Simulation summary

## monoclinic hafnium oxide in P2_1/c, #14, point defect Li_Hf, spin state with total moment 3 μB for defect charge +2 and 2 μB for defect charge +1
r2SCAN results
remark: the same atoms are lower as another defect; the spin is unsure; one charge would lose its carrier to a band; depends on the cell's size; the host also self-traps holes; such barriers missed their lab check, and real ones can be far lower
classical thermal barrier for hole capture from the 1D configuration-coordinate model, starting charge state +1: 0.20 eV

## β-silicon nitride in P6_3/m, #176, point defect Rh_Si, spin state with total moment 1 μB for defect charge 0 and 2 μB for defect charge -1
r2SCAN results
remark: from an extrapolated curve; such barriers missed their lab check, and real ones can be far lower
classical thermal barrier for hole capture from the 1D configuration-coordinate model, starting charge state -1: 0.55 eV

## wurtzite GaN in P63mc, W on Ga's site, net spin 0 μB at charge +3 and 1 μB at charge +2
DD-r²SCAN results
remark: from an extrapolated curve; such barriers missed their lab check, and real ones can be far lower
ΔE_b for electron capture, q = +3 (classical, from potential energy curves along the configuration coordinate): 0.83 eV